hexagonal ZrN (zirconium nitride) [P-62m], +1.2% (0001) biaxial strain by DFT-r2SCAN => lowest ω_opt(Γ) (< 0 if imaginary) 124.2 cm-1
tetragonal YSc2InN4 [P4/mmm], +2% (001) biaxial strain, out-of-plane dimension fixed by SOGGA (remark: doubtful) => lowest ω_opt(Γ) (< 0 if imaginary) -112.1 cm-1
tetragonal TaPt6Sn [P4/mmm] by DFT-r2SCAN => lowest ω_opt(Γ) (< 0 if imaginary) 54.39 cm-1
monoclinic Sn2Ge2SSe3 [Pm] by r2SCAN+rVV10 => lowest ω_opt(Γ) (< 0 if imaginary) 36.34 cm-1
NiAs-type SnCu, -1.2% (10-10) biaxial strain by PET-OMAD-S (machine-learned potential) => lowest ω_opt(Γ) (< 0 if imaginary) 118.1 cm-1
triclinic AgAlP2Se5S [P1] by rVV10 => lowest ω_opt(Γ) (< 0 if imaginary) 37.27 cm-1
monoclinic Ba2OBrI [C2/m], using the Sr2OBrI cell parameters by DFT-r2SCAN => lowest ω_opt(Γ) (< 0 if imaginary) 20.99 cm-1, orientationally averaged electronic relative permittivity ε_r,∞ 3.440, mean long-wavelength refractive index 1.855
Zr2N2O [I4/mmm] by DFT-PBEsol => lowest ω_opt(Γ) (< 0 if imaginary) 163.1 cm-1, orientationally averaged electronic relative permittivity ε_r,∞ 5.914, mean long-wavelength refractive index 2.432
orthorhombic MoS3 (molybdenum trisulfide) [Imma], +2% (001) biaxial strain, out-of-plane dimension fixed by DFT-PBEsol => lowest ω_opt(Γ) (< 0 if imaginary) -131.8 cm-1
tetragonal HfS (hafnium monosulfide) [I41md], -3% (001) biaxial strain by BEEF-vdW => lowest ω_opt(Γ) (< 0 if imaginary) 125.3 cm-1
rhombohedral Hf2Cr3Mn [R-3m], +3.6% axial strain in the [11-20] direction by DFT-PBEsol => lowest ω_opt(Γ) (< 0 if imaginary) 151.1 cm-1
Mo3Ir [Pm-3n], +2% uniaxial strain along [111], other dimensions held by PET-OMat-S (machine-learned potential) => lowest ω_opt(Γ) (< 0 if imaginary) 88.24 cm-1
ε-indium monoselenide, +0.5% axial strain in the [11-20] direction by DFT (LDA) => lowest ω_opt(Γ) (< 0 if imaginary) 18.05 cm-1
orthorhombic GaAlB2Sb4 [Pmm2], +2% (001) biaxial strain by optPBE-vdW => lowest ω_opt(Γ) (< 0 if imaginary) 63.38 cm-1
tetragonal CaPtMnSi2 [I-4m2] by DFT-r2SCAN => lowest ω_opt(Γ) (< 0 if imaginary) 118.9 cm-1
MnLi5 [Cmmm] by DFT-PBEsol (remark: not the ground state) => lowest ω_opt(Γ) (< 0 if imaginary) 157.1 cm-1